Crystal & Symmetry & Method & Remark & Result \\
\hline
HfTaSe2Te2 & Cm & PET-OMat-S (machine-learned potential) & doubtful: it includes the strain energy of another functional's geometry & heat of formation -0.75 eV per atom \\
ordered InTe0.5Se0.25S0.25 & Pm, no. 6 & PBE+D3(BJ) & doubtful: the gap is so narrow that the bands may be inverted & hole effective mass (harmonic mean over directions) 0.107 m₀ \\